First-principles data

HSE06 on r2SCAN geometries gives an O atom (bonded to 2 Ga and 2 Zn; 2.80 Å from the defect) at interstitial H (charge +1; as a hydroxyl; nearest metals Zn at 2.3 Å, Ga at 2.4 Å, Ga at 2.8 Å, Zn at 3.0 Å and Zn at 3.1 Å) in amorphous ternary oxide containing gallium and zinc in a mole ratio of 1 to 2 (remark: such values missed their lab check; a learned potential made the glass; includes a lasting rearrangement of the glass) a quadrupole coupling C_Q of ¹⁷O of -2.74 MHz.
r2SCAN gives an O atom (bonded to 1 Ga and 2 Zn; 3.90 Å from the defect) at an O vacancy (charge +2; the missing O was bonded to 2 In and 1 Zn; nearest metals Zn at 2.1 Å, In at 2.2 Å, In at 2.4 Å, Ga at 3.1 Å and Ga at 3.4 Å) in glassy InGaZnO4 (remark: such values missed their lab check; a learned potential made the glass) a quadrupole coupling C_Q of ¹⁷O of -2.78 MHz and a field-gradient asymmetry η of 0.81.
LAK on r2SCAN geometries predicts that an O atom (bonded to 2 In and 2 Zn at 1.96 to 2.23 Å) in amorphous In-Zn oxide (In:Zn = 1:2) (defect-free, quenched sample 1) (remark: such values missed their lab check; a learned potential made the glass) has a quadrupole coupling C_Q of ¹⁷O of -1.76 MHz.
r2SCAN gives an O atom (bonded to 4 In; 3.39 Å from the defect) at interstitial H (charge +1; as a hydroxyl; nearest metals In at 2.5 Å, In at 2.5 Å, In at 2.6 Å, In at 2.7 Å and In at 2.8 Å) in glassy In2O3 (remark: such values missed their lab check; a learned potential made the glass) a quadrupole coupling C_Q of ¹⁷O of -2.05 MHz and a field-gradient asymmetry η of 0.72.
r2SCAN gives an O atom (bonded to 1 In and 3 Zn; 3.79 Å from the defect) at interstitial H (charge -1; as a hydroxyl; nearest metals Zn at 2.4 Å, In at 2.6 Å, Zn at 2.6 Å, In at 2.7 Å and Zn at 2.9 Å) in amorphous InGaZnO_x (In/Ga/Zn molar ratio 5/1/3) (remark: such values missed their lab check; a learned potential made the glass; it may ionize in a larger cell; metals trap two of the electrons, and in HSE06 such forms are almost never as stable as charge +1; includes a lasting rearrangement of the glass) a quadrupole coupling C_Q of ¹⁷O of 2.88 MHz and a field-gradient asymmetry η of 0.43.
HSE06 on r2SCAN geometries gives an O atom (bonded to 1 In and 3 Zn; 3.91 Å from the defect) at an O vacancy (charge +2; the missing O was bonded to 1 In and 3 Zn; nearest metals Zn at 1.9 Å, Zn at 2.1 Å, In at 2.2 Å, Zn at 2.5 Å and Zn at 3.6 Å) in amorphous InGaZnO_x (In/Ga/Zn molar ratio 1/1/4) (remark: such values missed their lab check; a learned potential made the glass) a quadrupole coupling C_Q of ¹⁷O of -3.94 MHz.
LAK on r2SCAN geometries predicts that an O atom (bonded to 2 In and 1 Zn at 1.99 to 2.09 Å) in amorphous InGaZnO_x (In/Ga/Zn molar ratio 1/3/2) (no defects, quench #2) (remark: such values missed their lab check; a learned potential made the glass) has a quadrupole coupling C_Q of ¹⁷O of 5.71 MHz.
LAK on r2SCAN geometries predicts that an O atom (bonded to 1 In and 3 Zn; 3.02 Å from the defect) at interstitial H (charge -1; as a hydroxyl; nearest metals Zn at 2.5 Å, Zn at 2.5 Å, Zn at 2.6 Å, In at 2.6 Å and In at 2.6 Å) in amorphous ternary oxide containing indium and zinc in a mole ratio of 1 to 1 (remark: such values missed their lab check; a learned potential made the glass; metals trap two of the electrons, and in HSE06 such forms are almost never as stable as charge +1) has a quadrupole coupling C_Q of ¹⁷O of -1.56 MHz.
HSE06 on r2SCAN geometries predicts that an O atom (bonded to 2 In and 1 Zn at 1.99 to 2.07 Å) in amorphous In-Ga-Zn oxide (In:Ga:Zn = 3:1:2) (defect-free, quenched sample 6) (remark: such values missed their lab check; a learned potential made the glass) has a quadrupole coupling C_Q of ¹⁷O of -4.72 MHz.
LAK on r2SCAN geometries predicts that an O atom (bonded to 1 In, 2 Ga and 1 Zn at 1.93 to 2.35 Å) in amorphous In-Ga-Zn oxide (In:Ga:Zn = 1:4:1) (defect-free, quenched sample 2) (remark: such values missed their lab check; a learned potential made the glass) has a quadrupole coupling C_Q of ¹⁷O of -1.91 MHz.
r2SCAN predicts that an O atom (bonded to 3 In; 3.19 Å from the defect) at an O vacancy (charge +2; the missing O was bonded to 4 In; nearest metals In at 2.3 Å, In at 2.5 Å, In at 2.6 Å, In at 2.7 Å and Zn at 3.2 Å) in amorphous ternary oxide containing indium and zinc in a mole ratio of 5 to 1 (remark: such values missed their lab check; a learned potential made the glass) has a quadrupole coupling C_Q of ¹⁷O of 6.21 MHz and a field-gradient asymmetry η of 0.62.
r2SCAN gives an O atom (bonded to 3 In; 3.43 Å from the defect) at an O vacancy holding two H (charge 0; as two H on metals; the missing O was bonded to 2 In and 2 Zn; nearest metals Zn at 2.0 Å, In at 2.1 Å, In at 2.2 Å, Zn at 2.5 Å and Zn at 3.4 Å) in amorphous InGaZnO_x (In/Ga/Zn molar ratio 2/1/1) (remark: such values missed their lab check; a learned potential made the glass) a quadrupole coupling C_Q of ¹⁷O of 4.18 MHz and a field-gradient asymmetry η of 0.29.